SevenNet-l3i5 (machine-learned potential) run on CrTi2 [No. 63] (remark: doubtful: the cell is unstable against strain in DFT) finished: bulk elastic modulus = 161 GPa
HSE06 run on MgZrIrIn [F-43m], +3% uniaxial strain along [110], other dimensions held finished: computed minimum direct band gap = 1.732 eV
GGA-PBEsol run on AuK2Br2Cl2 [No. 65] finished: E_f = -1.2 eV/atom
r2SCAN+rVV10+SOC run on Pt10RhIr [No. 139], +3% biaxial strain in the (001) plane, other dimensions held finished: density of states N(E) averaged over approximately EF ± 0.4 eV = 1.438 states/eV per atom
GGA-PBEsol run on CdScAsSe [R3m] finished: hole effective mass (harmonic mean over directions) = 1.614 m0, isotropic shear modulus μ (Hill approximation) = 9.83 GPa, VRH-averaged elastic modulus E = 27.81 GPa, elastic modulus C11 = 70.13 GPa, elastic modulus C12 = 47.49 GPa
GGA-PBEsol run on In4HgAs4S [No. 160] (remark: without LO-TO splitting) finished: highest Γ-point phonon frequency = 300 cm-1
r2SCAN-L run on Hf4CuGa [I422] finished: E_f = -0.2 eV/atom
r²SCAN run on Zn2Cd2MgS5 [No. 44] finished: cell volume per atom = 22 Å^3/atom
GGA-PBEsol run on Al2STe2 [No. 44] finished: E_f = -0.6 eV/atom
TM run on CuRh2Zr [No. 123] finished: E_f = -0.6 eV/atom
r²SCAN run on Mo3WN2 [Pmm2], -1% uniaxial strain along [001] finished: cell volume per atom = 12 Å^3/atom
HSE06 run on CdZn2In2O6 [R3m], +3% biaxial strain in the (11-20) plane finished: computed minimum direct band gap = 1.842 eV, half-trace of the in-plane stress tensor (compression negative) = 5.604 GPa
PET-OMAD-S (machine-learned potential) run on ScP2 [No. 191] finished: cell volume per atom = 16 Å^3/atom
r²SCAN run on Bi2Ti4Sb5As [No. 38] (remark: without LO-TO splitting) finished: highest Γ-point phonon frequency = 272 cm-1
HSE06 run on SrLaKF6 [No. 143] finished: wavenumber of the lowest-lying optical phonon at the Brillouin zone centre (negative if imaginary) = 14.97 cm-1
HSE06 run on LuNa3Br6 [No. 146] finished: computed minimum direct band gap = 5.639 eV